Simulation summary

| crystal | symmetry | system | theory | remark | result | experimental value |
|---|---|---|---|---|---|---|
| GeSi2O6 | No. 21 | at 12 GPa | DFT (LDA) | - | electron effective mass 0.90 m_e | - |
| rhombohedral Ca3SiO5 | No. 160 | - | SevenNet-l3i5 (machine-learned potential) | - | formation energy -3.00 eV/atom | formation enthalpy = -2929 kJ/mol (hatrurite, 298 K) |
| GaAlN2 | Cm | - | DFT-PBEsol | - | electron effective mass 0.24 m_e | - |
| Zr3Mn3Bi2 | R32 | spins ferromagnetic | DFT-r2SCAN | doubtful: it includes the strain energy of another functional's geometry | formation energy -0.01 eV/atom | - |
| NbTiCSi | No. 160 | on the lattice of HfNbCSi | DFT-r2SCAN | - | mean distance to the nearest neighbour 2.342 Å; mean distance from the Ti site to its 3 nearest neighbours 2.170 Å | - |
| Hg2Pb3Te5 | No. 12 | - | WC | doubtful: it includes the strain energy of another functional's geometry | formation energy -0.21 eV/atom | - |
| ordered HgTe0.75Se0.25 | No. 215 | - | PET-OMat-S+D3(BJ) (machine-learned potential) | - | shear modulus (Hill average) 12.51 GPa; Young's modulus (Hill average) 33.94 GPa; elastic constant C11 48.83 GPa; elastic constant C12 34.93 GPa; elastic constant C44 18.52 GPa; Poisson's ratio (Hill average) 0.357 | - |
| BN | No. 187 | +3% biaxial strain in the (0001) plane | GLLB-SC | doubtful: the k-points may have missed a band edge, or a crossing of bands | electron effective mass 0.90 m_e | - |